wurtzite AlN with Mg on 25% of the cation sites and Zr on 25% of the cation sites, with the dopants filling whole columns along c, stress-free, Al24Mg12Zr12N48 cell by r2SCAN+rVV10 → mean bond length at Zr sites 2.094 Å